Simulation summary

r2SCAN+rVV10 run on rhombohedral LN(112̄0) surface in R3c finished: surface energy = 1.40 J/m2
r2SCAN+U, scaled to measurement run on CaHf(BO3)2 in R-3 finished: energy of Mn²⁺'s emission from r2SCAN+U = 2.28 eV
r2SCAN run on YMgGa in P-62m finished: density = 4.51 g/cm³, energy above competing phases = -52 meV/atom, cohesive energy = 3.48 eV/atom, states at Fermi level = 0.11 per eV per atom
r2SCAN run on trirutile magnesium tantalate(100) surface finished: adsorption energy of H2O on a metal or metalloid ion = -1.45 eV, adsorption energy of NH3 on a metal or metalloid ion = -1.63 eV, adsorption energy of H2O on a metal or metalloid ion less that of NH3 = 0.18 eV
r2SCAN+rVV10 run on BiGe3Te6 in P21/m, (10-1) surface, another cut (remark: perhaps lowered by a distortion) finished: surface energy = 0.31 J/m2
r2SCAN run on CrAu₄(121) surface in I4/m finished: surface energy = 1.02 J/m2
an optimally tuned hybrid with spin-orbit coupling run on Cs₃InO₃ in P2₁/c finished: calculated band gap = 4.46 eV
r2SCAN run on MnCo₅Ga₄ in P4/mmm finished: bulk modulus = 177 GPa